Q: What does r2SCAN+rVV10 with HSE06 band edges give for Si at an interstitial site (Siᵢ) in Al₂SbAs (P4̄m2) (ordered alloy, under the most favorable growth conditions for the defect, Δμ_Si = 0 eV relative to the elemental phase) (remark: a lower state may be missing; an unsure finite-size correction; not checked against measurements)?
A: The charge-state +3 formation energy (E_F at the VB maximum) is 2.20 eV.